Relaxed structures from a DFT study of a free-standing (110) film of 5 cation layers cut from polar orthorhombic (Pmn21) HfO2; indexed on a 3.4 × 5.1 × 3.8 Å cell, with 1 HF taken up on each face per 47 Å² cell

They can include metastable forms, forms that only their symmetry keeps from distorting, and reference structures, such as a clean host or a free molecule. Many lattices were held, and may come from another functional. Learned potentials proposed many of the starting structures, and made any amorphous part.

A film (2 F, 2 H, 20 Hf and 40 O atoms), relaxed in r2SCAN+rVV10:
64
Lattice="7.2299 0 0 3.2622 6.4521 0 0 0 29.2" pbc="T T F"
H 3.749 0.626 6.999
F 1.703 1.406 7.029
O 3.924 0.373 7.913
O 8.924 4.053 8.252
O 5.308 3.246 8.383
O 10.4 6.437 8.568
Hf 1.768 1.016 8.922
Hf 3.528 4.345 8.954
Hf 5.523 1.19 9.069
Hf 7.122 4.29 9.106
O 5.421 5.534 9.527
O 7.438 2.28 9.602
O 3.198 2.297 9.765
O 8.175 5.871 10.035
O 3.337 4.781 10.899
O 5.378 1.739 11.016
O 1.612 0.902 11.298
O 6.826 4.14 11.259
Hf 3.453 2.027 11.83
Hf 7.223 2.082 11.825
Hf 5.164 5.322 11.786
Hf 8.695 5.269 11.902
O 3.778 0.041 12.436
O 1.785 3.248 12.369
O 6.703 0.202 12.714
O 4.618 3.505 12.75
O 6.944 2.666 13.769
O 4.974 5.872 13.779
O 3.183 1.903 14.12
O 8.444 5.115 14.134
Hf 6.786 6.312 14.637
Hf 5.046 3.035 14.693
Hf 1.549 3.064 14.667
Hf 10.334 6.233 14.716
O 5.381 1.02 15.203
O 3.397 4.248 15.261
O 0.989 1.235 15.587
O 6.285 4.451 15.572
O 3.27 0.457 16.608
O 8.6 3.554 16.642
O 4.767 2.889 16.98
O 10.085 6.121 16.965
Hf 5.153 0.851 17.404
Hf 6.665 4.006 17.523
Hf 1.419 0.782 17.606
Hf 3.132 4.086 17.562
O 6.954 2.065 18.104
O 4.999 5.197 18.115
O 7.932 5.421 18.192
O 2.688 2.203 18.507
O 5.101 0.973 19.431
O 2.858 4.653 19.591
O 0.974 0.593 19.716
O 6.655 4.043 19.815
Hf 8.229 5.501 20.192
Hf 6.759 1.984 20.318
Hf 4.829 5.045 20.38
Hf 2.941 1.932 20.475
O 4.606 3.005 20.895
O 6.462 6.38 20.894
O 8.497 2.75 21.177
O 6.085 0.334 21.557
H 10.034 6.37 22.115
F 4.214 5.439 22.201
